DFT results

monoclinic Ag2CS3 (space group P2_1/m) / optB88-vdW / E_f: 0.0 eV/atom
LaCu2Ga (space group R-3m) / AM05 / E_f: -0.3 eV/atom
trigonal V2TiSiC4 (space group P3m1) / vdW-DF3-opt1 / E_f: 0.0 eV/atom
tetragonal BeSe (space group P4_2/mnm) / r²SCAN+D3(BJ)-ATM / E_f: -0.9 eV/atom
InTaO4 (space group F-43m) / DFT (LDA) / E_f: -2.4 eV/atom
monoclinic NaAgAlF6 (space group C2) / DFT-PBEsol / E_f: -2.5 eV/atom
Ca2Zn3O5 (space group R-3m) / DFT-r2SCAN / E_f: -2.2 eV/atom
CsNa4CuO2Se (space group P4/mmm) / MACE-MPA-0 (machine-learned potential) / E_f: -1.1 eV/atom
monoclinic ordered Cd0.25Zn0.75Se0.75Te0.25 (space group Cm) / MACE-MPA-0 (machine-learned potential) / E_f: -0.6 eV/atom
rhombohedral BeCdSSe (space group R3m) / PET-MAD-S 1.6 (machine-learned potential) / E_f: -0.8 eV/atom
Ga2Al2As3Sb (space group Cmm2) / PET-OMAD-S (machine-learned potential) / E_f: -0.3 eV/atom
tetragonal CuHg2GaTe4 (space group I-4) / PBEsol+D3(BJ) (remark: doubtful: it includes the strain energy of another functional's geometry) / E_f: -0.1 eV/atom